Simulation summary

When a complex of P substituting for Si and Ti substituting for Hf in HfSiO4 (hafnium(IV) silicate) (I4_1/amd, #141) (orthorhombic C_2v center, charge q = +1) is calculated with r2SCAN, the mean separation of the defect's phosphorus atom from 4 neighbouring oxygen atoms is 1.540 Å and the net spin magnetic moment is 0 Bohr magnetons.